orthorhombic CrAsS in #31 / r2SCAN+rVV10 / net magnetization 1.00 μ_B/atom